Simulation summary

wurtzite GaN (P63mc), interstitial H, charge -1; r2SCAN; Bader charge of Ga (mean over 3 atoms 1.8 Å from the defect's centre) 1.63 e; Bader charge of N (mean over 3 atoms 2.3 Å from the defect's centre) -1.60 e; Bader charge of N (mean over 3 atoms 2.4 Å from the defect's centre) -1.61 e; Bader charge of Ga (mean over 3 atoms 2.7 Å from the defect's centre) 1.61 e; Bader charge of Ga (mean over 3 atoms 3.8 Å from the defect's centre) 1.61 e